Crystal; System; Theory; Remark; Result
O2 adsorbed on Ru(0001) precovered with 5.9 C2H5 per nm²; 1.02 nm² cell; rev-vdW-DF2; "this method missed its lab check on clean surfaces; an adsorbed state may be short-lived"; adsorption energy (negative if bound) -1.90 eV
bare (001) surface of C54-TiSi₂; intact adsorbed H2O2, θ = 0.64 nm⁻²; r2SCAN on r2SCAN+rVV10 geometries; "the thin slab distorts; the surface is metastable, as it has a lower form; at best metastable, as a reacted form is lower"; work function with the adsorbate 3.87 eV
glassy InGaZnO₄; "O atom (bonded to 3 In and 1 Ga; 3.31 Å from the defect) at interstitial H (charge -1; as a hydroxyl; nearest metals Zn at 2.1 Å, Ga at 2.4 Å, In at 2.5 Å, Zn at 2.6 Å and Zn at 2.7 Å)"; LAK on r2SCAN geometries; "such values missed their lab check; a learned potential made the glass; metals trap two of the electrons, and in HSE06 such forms are almost never as stable as charge +1; includes a lasting rearrangement of the glass"; quadrupole coupling C_Q of ¹⁷O 1.42 MHz
hexagonal germanium dioxide; Mg incorporated on the Ge sublattice, dopant-favourable growth limit, (Δμ_Mg, Δμ_Ge) = (-5.38, -3.08) eV with respect to the elements; r2SCAN with HSE06 band edges; not checked against measurements; "formation energy with Fermi level at valence band top (charge +3) -0.93 eV; formation energy with Fermi level at valence band top (charge +1) 3.34 eV; formation energy with Fermi level at valence band top (charge 0) 5.50 eV; formation energy with Fermi level at valence band top (charge -2) 10.54 eV"